Simulation summary

formula; case; functional; remark; shortest bond from adsorbate Mo to surface Ni [Å]
clean NiSi(010) with adsorbed MoO2Cl2, face indexed in Pnma with b the shortest axis; coverage 0.89 × 10¹⁴ cm⁻², molecular state; rev-vdW-DF2; "may include a relaxation of the slab itself; the thin slab distorts; the surface is metastable, as it has a lower form"; 2.62